First-principles data

1. BaLa2O2 [#139], wavelength: 555, thickness: 200: PBEsol minimum plasma frequency over polarization directions 2.11 eV, Ep,mid/Ep,max of the three principal plasma energies 0.97, R at 555 nm 33 %, plasmonic quality factor −ε1/ε2 at 555 nm 0.25, lightness index L* 64.7, a* value 8
2. Ba2O [P4/nmm]: r²SCAN minimum plasma frequency over polarization directions 0.67 eV, Ep,mid/Ep,max of the three principal plasma energies 1, solar absorptance of a flat surface 55 %, light transmittance τv of a layer of thickness 10 nm under daylight illumination 59 %, plasmonic quality factor −ε1/ε2 at 633 nm 0.00, R at 633 nm 37 %
3. Ca3CrS5 [P63/mcm]: r²SCAN minimum plasma frequency over polarization directions 0.09 eV, Ep,mid/Ep,max of the three principal plasma energies 0.02, solar absorptance of a flat surface 69 %, light transmittance τv of a layer of thickness 10 nm under daylight illumination 73 %, plasmonic quality factor −ε1/ε2 at 633 nm 0.00, R at 633 nm 20 %
4. InLi2Pt [#216], wavelength: 532, thickness: 10: PBEsol minimum plasma frequency over polarization directions 7.10 eV, Ep,mid/Ep,max of the three principal plasma energies 1, R at 532 nm 70 %, plasmonic quality factor −ε1/ε2 at 532 nm 1.56, lightness index L* 88, a* value 0.00
5. cubic BaFeO3 [#221], wavelength: 633, thickness: 10: r²SCAN+U minimum plasma frequency over polarization directions 3.13 eV, Ep,mid/Ep,max of the three principal plasma energies 1, transparency bandwidth above the lowest plasmon energy 0.00 eV, R at 633 nm 29 %, plasmonic quality factor −ε1/ε2 at 633 nm 0.00, lightness index L* 57
6. MoNbS4 [#187]: r²SCAN minimum plasma frequency over polarization directions 1.07 eV, Ep,mid/Ep,max of the three principal plasma energies 1, solar absorptance of a flat surface 66 %, light transmittance τv of a layer of thickness 10 nm under daylight illumination 44 %, plasmonic quality factor −ε1/ε2 at 633 nm 0.00, R at 633 nm 33 %
7. GaRh3Sr2 [#166], wavelength: 1000, thickness: 10: r²SCAN minimum plasma frequency over polarization directions 3.66 eV, Ep,mid/Ep,max of the three principal plasma energies 0.86, R at 1000 nm 62 %, plasmonic quality factor −ε1/ε2 at 1000 nm 0.17, lightness index L* 81, a* value -3
8. cubic perovskite BaMoO3, wavelength: 633, thickness: 10: PBEsol minimum plasma frequency over polarization directions 5.51 eV, Ep,mid/Ep,max of the three principal plasma energies 1, transparency bandwidth above the lowest plasmon energy 1.12 eV, R at 633 nm 85 %, plasmonic quality factor −ε1/ε2 at 633 nm 5.44, lightness index L* 71